First-principles data

## Hg₂Ag₄Ge₂PS₇ (Cm), distant pair
DFT-r2SCAN results
calculated widest gap near the Fermi level: 0.266 eV
calculated gap between filled and empty levels: 0.000 eV

## Al₄La₃Ge₂ (C2/m), bismuth incorporated on the germanium sublattice (BiGe), on 1 of 6 sublattice sites
DFT-r2SCAN results
density of states within about 0.4 eV of the Fermi level: 0.338 states/eV per atom

## AuPd₇ (Fm-3m), copper incorporated on the palladium sublattice (CuPd) (next to 2 Au and 10 Pd), on 1 of 28 sublattice sites
HSEsol results
density of states within about 0.4 eV of the Fermi level: 1.054 states/eV per atom

## (1 0 0)-oriented RuLaNAs surface (P4/nmm), 8.1 Å thin film
DFT-r2SCAN results
calculated band gap: 0.00 eV

## Ni₂Pt₉Co (P4/mmm)
DFT-r2SCAN results
density of states within about 0.4 eV of the Fermi level: 1.072 states/eV per atom
spin polarisation near the Fermi level: -35.15 %
largest spin moment on one atom: 2.298 μB

## AlPt₄Sc₂Ge (Amm2)
DFT-HSE06 results
density of states within about 0.2 eV of the Fermi level: 0.212 states/eV per atom

## (10-10)-oriented AlIrU surface (P-62m), 17.7 Å thin film
MACE-MPA-0 (machine-learned potential) results
surface energy: 1.65 J/m²

## (1 0 1)-oriented Sn₂Pd₄La surface (I4/mcm), 5.8 Å thin film
DFT-PBEsol results
work function: 4.01 eV

## InGa6AlN8 (P-4m2), neutral Al-on-Ga antisite (site 1 of 2), 32-atom cell
DFT-HSE06 results
calculated widest gap near the Fermi level: 2.834 eV
calculated gap between filled and empty levels: 2.834 eV

## MgTiZn2 (P4/mmm), In substituting for Zn, 1 in 16
DFT-r2SCAN results
substitution energy: 0.19 eV

## Pt2Ag3 (I4/mmm)
DFT-HSE06 results
remark: doubtful: it includes the strain energy of another functional's geometry
energy of formation: -0.01 eV per atom

## MnCa₂O₃ (Immm)
DFT-r2SCAN results
shear modulus (Hill average): 71.22 GPa
Young's modulus (Hill average): 180.5 GPa
largest spin moment on one atom: 4.433 μB
Poisson's ratio (Hill average): 0.267
longitudinal speed of sound in a polycrystal: 7.511 km/s
transverse speed of sound in a polycrystal: 4.232 km/s

## Ag₃Nb₄ (P6/mmm)
DFT-PBEsol results
density of states within about 0.4 eV of the Fermi level: 0.969 states/eV per atom

## ZnY₆Se₅ (C2/m), neutral antisite zinc on the selenium sublattice (ZnSe) (site 3 of 3), 36-atom supercell, referenced to the pure elements
DFT-r2SCAN results
defect formation energy: 3.62 eV

## CaMgAuAl (C2/m)
DFT (LDA) results
density of states within about 0.2 eV of the Fermi level: 0.459 states/eV per atom

## Ag₂BeSiTe₄ (I-4), zinc incorporated on the silver sublattice (ZnAg) (site 1 of 2), on 1 of 16 sublattice sites
DFT-r2SCAN results
remark: doubtful
substitution energy: 0.55 eV